Computed values

With DD-r2SCAN, we obtain for Li on Zn's site next to Si on Ga's site in InGaZnO4 (P2/m) (with its cations ordered, net spin 1 μB at charge +1 and 0 μB at charge 0) (remark: from an extrapolated curve; such values missed their lab check) a relaxation energy in charge state +1, from the equilibrium geometry of charge state 0 of 1.46 eV and a dimensionless Huang–Rhys coupling constant S for the defect relaxing in charge state +1 from its charge 0 geometry of 50.
With optB88-vdW//rev-vdW-DF2, we obtain for Al(CH3CH(CH2)CH3)3 adsorbed on Al-terminated RuAl(100) precovered with 13.6 O per nm² (surface cell area 1.61 nm²) (remark: the same calculation in rev-vdW-DF2 missed its lab check on clean surfaces; the surface itself rearranges; the layer rearranges into a lower form than its reference; an adsorbed state may be short-lived; the search may have missed a lower arrangement of the layer; may include a further rebuilding of the surface; the clean surface was searched harder than the layer; it binds differently on the clean surface) an adsorption energy difference from the bare surface (positive if weaker) of -0.09 eV.
With ωB97X-D3(BJ), we obtain for the transition state of the gas-phase abstraction Rh(EtCp)(chd) + OH → Rh(cyclo[C(CHCH3)CHCHCHCH])(chd) + H2O (doublet path; chd: 1,3-cyclohexadiene) a C···H separation in the bond undergoing cleavage of 1.15 Å, a Mayer bond order (MBO) of the C–H bond being broken of 0.78, an O-H distance (forming bond) of 1.53 Å and a Mayer bond order of the incipient O···H bond of 0.23.
With HISS, we obtain for hydrogen interstitial near the heterointerface of an amorphous La<sub>2</sub>O<sub>3</sub> film on amorphous HfO<sub>2</sub> (5.3 Å from interface 2 inside amorphous La<sub>2</sub>O<sub>3</sub>, coordinated by 1 La + 1 O in the +1 charge state and by 3 La in the -1 state, Fermi level at the a-La<sub>2</sub>O<sub>3</sub> valence-band maximum, isolated H<sub>2</sub> molecule as reference) (remark: one site in one model; includes a wider rearrangement of the stack; the H stays a proton, with its electrons on the stack's own atoms; not checked against measurements) a defect formation energy in charge state 0 of 0.75 eV.
Calculations on an α-In<sub>2</sub>Se<sub>3</sub>-type Ga<sub>2</sub>O<sub>3</sub> monolayer (form with metal octahedra and the middle anion centred, AbCaB, on the FE cell) with r²SCAN (remark: not checked against measurements) yield an energy measured from that of the polar configuration of 129.73 meV per 5-atom cell.
With r2SCAN ΔSCF on r2SCAN+rVV10 geometries, we obtain for a C atom (in C11H19O2; bonded to 3 H and C; one of 6 alike) of reacted 2,2,6,6-tetramethyl-3,5-heptanedione (enol) (split into C11H19O2 (on Hf) and H (on O)) on hydroxylated m-HfO<sub>2</sub>(-111) slab with 2.3 singly coordinated and 2.3 bridge-bonded OH groups per nm² of surface (surface coverage 0.57 nm⁻²) (remark: not checked against measurements; other products may be lower) a core-level C 1s binding-energy shift (relative to C bonded to 3 H and C in gaseous Hthd, a mean over 6 such atoms) of -0.46 eV, an initial-state part of the C 1s shift (relative to C bonded to 3 H and C in gaseous Hthd, a mean over 6 such atoms) of 0.58 eV and a final-state (screening) part of the C 1s shift (relative to C bonded to 3 H and C in gaseous Hthd, a mean over 6 such atoms) of -1.04 eV.
Calculations on Ga on Si's site next to interstitial O in 4H-SiC (P63mc) (in its lowest form at each charge) with HSE06 (remark: not checked against measurements) yield a hydrostatic strain-induced shift in formation energy for charge state q = 0 at ΔV/V = -1.5% of 318 meV, a hydrostatic strain-induced shift in formation energy for charge state q = 0 at ΔV/V = +1.5% of -310 meV, a change in defect formation energy at -2% biaxial strain in the (001) plane for charge state 0 of 549 meV, a change in defect formation energy at +2% biaxial strain in the (001) plane for charge state 0 of -658 meV, a change in defect formation energy at -1% strain under uniaxial stress along [100] for charge state 0, most favorable orientation of 72 meV and a change in defect formation energy at +1% strain under uniaxial stress along [100] for charge state 0, most favorable orientation of -155 meV.
With r²SCAN, we obtain for Cu diffusion along the coincidence interface of Rh(111) with Si-terminated 3C-SiC(111) (coincidence-site match of 4:3 surface cells, θ = 30°, SiC strain 0.7%, 0.7%) (remark: this method missed its lab check; an idealized interface; may depend on the cell's width) a ΔE for moving the solute from its most stable bulk Rh site to the segregation site (negative = downhill) of -0.23 eV.
With HSE06, we obtain for substitutional N on an O site near the amorphous Al<sub>2</sub>O<sub>3</sub>/amorphous InGa<sub>3</sub>Zn<sub>2</sub>O<sub>8</sub> interface (z = 1.8 Å into a-Al<sub>2</sub>O<sub>3</sub> (z = 0 at interface 1), bonding neighbors: 2 Al, 1 Ga) (remark: one site in one model) a net spin moment, q = +2 of 1 μB, a shortest bond length of the N atom, to O, charge state +2 of 1.335 Å, a partial charge of the nitrogen atom from intrinsic atomic orbitals, charge state +2 of -0.30 e and a maximum on-site spin moment from Hirshfeld partitioning, on N, charge state +2 of 0.60 μB.
With r²SCAN, we obtain for N_O-H complex near the a-Al<sub>2</sub>O<sub>3</sub>/a-InGaZnO<sub>4</sub> interface (2.7 Å from interface 2 on the amorphous InGaZnO<sub>4</sub> side) (remark: one site in one model; the defect moves or rebonds away from this site; an unsure charge correction; the passivant doesn't stay bonded at the defect; a nearby site is lower; a lower state of another sort isn't counted; includes a wider rearrangement of the stack; not checked against measurements) an E<sub>bind</sub> of H (isolated-atom reference, positive = stable against loss of the atom), same charge +5 with and without the atom of 3.16 eV and an energy required to remove the H atom to a free atom, with the Fermi level at the VBM of amorphous InGaZnO<sub>4</sub> of 4.07 eV.
Calculations on a Si vacancy close to the interface between pseudomorphic Si and the underlying Si<sub>0.75</sub>Ge<sub>0.25</sub>(001) (in Si<sub>0.75</sub>Ge<sub>0.25</sub>, 7.6 Å off interface 1, site with 1 Ge and 3 Si bonds, E<sub>F</sub> − E<sub>VBM</sub>(Si<sub>0.75</sub>Ge<sub>0.25</sub>) = 0, Si as reservoir) with HISS (remark: one site in one model; a broken-symmetry spin state; not checked against measurements) yield a defect formation energy in charge state 0 of 4.37 eV.
With rev-vdW-DF2, we obtain for the reaction AlH(CH3)2* → AlH(CH3)* + CH3* on Al/Ni-terminated NiAl(110) precovered with 3.0 Me-amd per nm² (1.64 nm² cell, Me-amd: N,N'-dimethylacetamidinate) (remark: this method missed its lab check on clean surfaces' barriers; the barrier may be too high, as the path starts above the reactants' lowest state; the layer rearranges into a higher form than its reference, and a lower one may exist; the clean surface's cell may differ in width) a transition-state energy relative to that on the clean surface, both referenced to the gas phase of 1.05 eV.
With r2SCAN+rVV10, we obtain for Pca2₁ Hf<sub>0.5</sub>Zr<sub>0.5</sub>O<sub>2</sub> with 12.5% Ti on the cation sites (Hf<sub>14</sub>Zr<sub>14</sub>Ti<sub>4</sub>O<sub>64</sub> SQS (one configuration), (001) film strained biaxially by -2%, collective polarization reversal, o-t-o path) an average volume per cation in the transition-state structure of 32.03 Å^3 and a theoretical E<sub>gap</sub> (at the transition state) of 3.41 eV.
With r²SCAN, we obtain for the P21/c monoclinic phase of Hf<sub>0.25</sub>Zr<sub>0.75</sub>O<sub>2</sub> with Y dopants at 12.5% of cation sites and charge-neutralizing O vacancies at 3.12% of sites (stress-free, Zr<sub>21</sub>Hf<sub>7</sub>Y<sub>4</sub>O<sub>62</sub> SQS supercell, one configuration) (remark: not checked against measurements; a more distorted form of the stress-free polar phase is lower) a total energy difference with respect to the polar Pca2_1 polymorph of -47.4 meV per formula unit.
Calculations on vacancy-mediated Ir diffusion in AlTi<sub>2</sub>C (P6<sub>3</sub>/mmc) (replacing aluminum, with an aluminum-site vacancy as its partner) with r²SCAN (remark: not checked against measurements; activation energies built on it missed their lab check) yield an in-plane migration barrier, (001) plane of 0.96 eV and an energy of the highest solute–vacancy exchange transition state above the lowest-energy solute–vacancy pair of 0.49 eV.
With r2SCAN+rVV10, we obtain for an orthorhombic (Pca2_1) HfO<sub>2</sub>(001) ferroelectric capacitor with W(110) electrodes at zero bias (8 cation planes thick, bcc W strained to fit the film, abrupt single-domain model, polarization counted from cubic fluorite, with 1/2 H added for each outermost cation at its top interface, polarized away from the top interface) (remark: not checked against measurements) an out-of-plane electric field in the film (negative when opposite to the polarization) of 1.8 MV/cm.
Calculations on the product complex of the gas-phase protolysis Rh(Me-amd)(CO)2 + CH3SH → Rh(CH3S)(CO)2 + HMe-amd (singlet; HMe-amd: N,N'-dimethylacetamidine, Me-amd: N,N'-dimethylacetamidinate) with PW6B95-D3(BJ)//ωB97X-D3(BJ) (remark: not checked against measurements) yield a relative enthalpy at 298 K (vs. separated reactants) of -96.1 kJ/mol.
With r2SCAN+rVV10, we obtain for Ta(NtBu)(NEt2)3 adsorbed on fluorinated bixbyite Y2O3(111), with 3.1 bridging F per nm² (0.52 intact molecules per nm²) (remark: a bond of the surface opens) a net QTAIM charge of the adsorbate of -0.05 e and a change in vacuum level on adsorption of -0.38 eV.
Calculations on a single Sn adatom at a close-packed step on the Au(100) surface with RPBE yield an adsorption energy difference between the foot of the step and the terrace (step minus terrace, negative if the step is favored) of 0.038 eV.
Calculations on Mo(C<sub>6</sub>H<sub>6</sub>)<sub>2</sub>(NH<sub>3</sub>)_ads → Mo(C<sub>6</sub>H<sub>6</sub>)<sub>2</sub>_ads + NH<sub>3</sub>_ads on Mo<sub>2</sub>N(001) (β phase, Mo/N surface termination) with harmonic transition-state theory on optB88-vdW//rev-vdW-DF2 (remark: the same calculation in rev-vdW-DF2 missed its lab check on barriers; an adsorbate's ring lies on the surface, and has nearly left its metal; no saddle, as the path falls straight to the products) yield a log10(k<sub>f</sub>/s⁻¹) at 200 °C of -9.0, a log10(k<sub>f</sub>/s⁻¹) at 300 °C of -4.7 and a log10(k<sub>f</sub>/s⁻¹) at 400 °C of -1.7.
With r²SCAN, we obtain for an O atom (bonded to 1 Ga and 2 Zn; to 1 Ga and 3 Zn without the defect; 3.80 Å from the defect) at interstitial H (charge +1; as a hydroxyl; nearest metals Ga at 2.2 Å, Ga at 2.4 Å, Ga at 2.6 Å, Ga at 3.1 Å and Zn at 3.3 Å) in amorphous Ga-Zn-O with Ga:Zn = 2:1 (remark: not checked against measurements; a learned potential made the glass; without the cell's charged background, about 0.2 eV higher per unit of positive charge; with the core hole its sign may differ) an O 1s XPS binding energy shift (initial-state approximation) referenced to the mean of all O sites in the defect-free film of 0.26 eV and an initial-state chemical shift of the O 1s XPS binding energy from the same atom's defect-free value of -0.12 eV.
With CCSD(T) with measured sublimation enthalpies, we obtain for the reaction WOCl4(g) + 1/2 (CH3)2NNH2(g) → W(s) + CO(g) + 1/2 N2(g) + 4 HCl(g) an enthalpy change of the reaction at 298 K of 1.52 eV.
Calculations on a Zn atom (bonded to 3 O; to 4 O without the defect; 2.40 Å from the defect) at interstitial H (charge -1; as a hydroxyl; nearest metals Zn at 2.4 Å, In at 2.6 Å, In at 2.6 Å, In at 2.7 Å and In at 2.9 Å) in amorphous In-Zn oxide (In:Zn = 5:1) with HSE06 on r2SCAN geometries (remark: such values missed their lab check; a learned potential made the glass; metals trap two of the electrons, and in HSE06 such forms are almost never as stable as charge +1; includes a lasting rearrangement of the glass) yield a C_Q (e²qQ/h) of ⁶⁷Zn of -8.2 MHz.
With PBEsol at r2SCAN's lattice, we obtain for the P–vacancy complex (P<sub>Ge</sub>–Va<sub>O</sub>) in quartz-type germanium(IV) oxide (charge -1, C1 symmetry, local vibrational mode: the 2nd highest of 7, mainly a stretch of O-P) (remark: its lab check passed, but had no case like this) a harmonic vibrational wavenumber of 1023 cm⁻¹.
Calculations on the reaction La(acnac)* + 2 Cl* → La vacancy + LaCl2(acnac)(g) (acnac = 4-iminopent-2-en-2-olate) at a top La atom (originally bonded to 8 Cl) on LaCl3(10-10) (1.96 nm² cell) with rev-vdW-DF2//r2SCAN+rVV10 (remark: not checked against measurements) yield an E<sub>des</sub> of the etch product of 4.22 eV.
With PBEsol, we obtain for the band of the antisymmetric Co-O stretch of O bonded to three Co (2 modes per cell) at the reacting site after the step MoO2Cl2 → MoOCl2* + O* on bare Co(0001) (0.8 nm² cell) (remark: not checked against measurements; the product may have lower forms) an infrared band strength per cell for out-of-plane polarisation of 0.0 km/mol.
Calculations on a C atom (bonded to O and Co, and to 3 Mo of the surface; one of 4 alike) of intact adsorbed dicobalt hexacarbonyl tert-butylacetylene on pristine Mo(110) (surface coverage 0.65 nm⁻²) with r2SCAN ΔSCF on r2SCAN+rVV10 geometries (remark: its lab check passed, but had no case like this; partly dissociated, with a bond stretched by over 18%) yield a BE(C 1s) relative to the Fermi edge with single-line experimental calibration of 284.62 eV.
With RPBE at r2SCAN's lattice, we obtain for Be on In's site next to Sn on In's site in zinc-blende InP (F-43m) (charge 0, Cs symmetry) an average Be–P bond length (4 bonds of the defect Be, 64-site supercell, single k-point) of 2.248 Å.
With r²SCAN, we obtain for the recoil ejection of Si from the surface of bare NiSi(010), in the setting Pnma, whose b is the shortest axis (kick 25° from the outward normal at a random open azimuth to the Si atom, which has 4 Si-Ni and 1 Si-Si bonds to the surface and lies 0.01 Å below the highest atom, 1.13 nm² cell at 0 K) a mean length of its Si-Ni bonds to the surface before the kick of 2.33 Å, a length of its Si-Si bond to the surface (before the kick) of 2.46 Å, a pre-kick Bader charge of the kicked Si of 0.30 e, a mean Bader charge on the bonded Ni neighbors before the kick of -0.44 e and a mean Bader charge on the bonded Si neighbors before the kick of 0.50 e.
Calculations on the reaction C2H4(g) → C2H4* (addition to dangling bonds; one C atom bonds to each site) at the two atoms of the upper terrace's last dimer (bare Si and bare Si) on H-covered Si(001)-(2×1) with rebonded SB step edges, apart from the reacting sites (4.73 nm² surface cell) with r2SCAN+rVV10 yield a TS bond distance C-Si, shorter of the two bonds formed in the reaction of 2.14 Å, a TS bond distance C-Si, longer of the two bonds formed in the reaction of 3.08 Å and a lower bound on the size of the imaginary frequency along the reaction coordinate at the TS of 82 cm⁻¹.
With RPBE//rev-vdW-DF2, we obtain for the cyclic adsorbate cyclo[CH<sub>2</sub>CHCHCH<sub>2</sub>CHCHCHCH] on a Rh(100) slab (remark: the same calculation in rev-vdW-DF2 missed its lab check) an adsorption energy, with more negative values meaning stronger binding of -1.55 eV and a formation energy relative to CH<sub>4</sub>(g) and H<sub>2</sub>(g) of 8.94 eV.
Calculations on the Si–Zr complex (Si<sub>Al</sub>–Zr<sub>Al</sub>) in alpha-aluminum(III) oxide (R-3c) (charge -1, spin 1/2, about C1 symmetry, nucleus: Si with 3 O at 1.74 to 1.76 Å, part of the defect, 2.5 Å from the atom with the most spin) with PBEsol on HSE06 geometries (remark: this charge is never the stable one) yield a N↑ − N↓ in the atom's Voronoi cell of 0.020 electrons.